{"formula": "LaNiCuSi2", "case": "(100)-oriented slab, roughly 8 angstroms thick, using the ordered phase's crystallographic axes, outermost copper atoms replaced by gold", "xc": "HISS+SOC", "density of states within about 0.2 eV of the Fermi level [states/eV per atom]": 0.393}
{"formula": "MnPd4", "sg": "I4/m", "case": "(110) surface, 8.6 Å film", "xc": "N12", "remark": "not the ground state", "density of states within about 0.2 eV of the Fermi level [states/eV per atom]": 1.310, "spin polarisation near the Fermi level [%]": 15.16, "largest spin moment on one atom [μB]": 3.888}
{"formula": "Cr2FeAl", "sg": "F-43m", "case": "(110) surface, 8.0 Å film", "xc": "DFT-PBEsol", "remark": "doubtful", "density of states within about 0.2 eV of the Fermi level [states/eV per atom]": 0.875, "spin polarisation near the Fermi level [%]": -35.81, "largest spin moment on one atom [μB]": 2.387}
{"formula": "BaIn3Bi", "case": "(100)-oriented slab, thickness ≈ 7 Å", "xc": "DFT (r2SCAN)", "remark": "doubtful", "density of states within about 0.2 eV of the Fermi level [states/eV per atom]": 0.444}
{"formula": "V2AuS4", "sg": "Imm2", "case": "(110) surface, 6.1 Å film", "xc": "DFT-PBEsol", "density of states within about 0.2 eV of the Fermi level [states/eV per atom]": 0.433}
{"formula": "TaWS2Se2", "sg": "Cm, No. 8", "case": "two-dimensional structure, 1 layer thick", "xc": "DFT (LDA)", "density of states within about 0.2 eV of the Fermi level [states/eV per atom]": 0.513}
{"formula": "(110) half-Heusler ErAuSn surface", "sg": "F-43m, No. 216", "case": "film thickness 4.7 Å", "xc": "v2-sregTM", "density of states within about 0.2 eV of the Fermi level [states/eV per atom]": 1.532, "spin polarisation near the Fermi level [%]": -64.42, "largest spin moment on one atom [μB]": 2.624}
{"formula": "(110) Ti2TaGe surface", "sg": "P4/mmm, No. 123", "case": "film thickness 11.7 Å", "xc": "DFT-PBEsol", "density of states within about 0.2 eV of the Fermi level [states/eV per atom]": 0.960}
{"formula": "(110) PdCu2Al surface", "sg": "F-43m, No. 216", "case": "film thickness 6.3 Å", "xc": "DFT-PBEsol", "remark": "doubtful", "density of states within about 0.2 eV of the Fermi level [states/eV per atom]": 0.444}
{"formula": "(11-20) ordered InTe0.5Se0.5 surface", "sg": "R-3m, No. 166", "case": "film thickness 4.2 Å", "xc": "GAM", "density of states within about 0.2 eV of the Fermi level [states/eV per atom]": 0.515}
{"formula": "(100) CaZn2AlSi surface", "sg": "I-4m2, No. 119", "case": "film thickness 6.0 Å", "xc": "r2SCAN+rVV10", "density of states within about 0.2 eV of the Fermi level [states/eV per atom]": 0.441}
{"formula": "(100) VRh2Ga surface", "sg": "I4/mmm, No. 139", "case": "film thickness 7.8 Å", "xc": "r2SCAN+D3(BJ)-ATM", "density of states within about 0.2 eV of the Fermi level [states/eV per atom]": 0.677, "spin polarisation near the Fermi level [%]": 9.61, "largest spin moment on one atom [μB]": 1.943}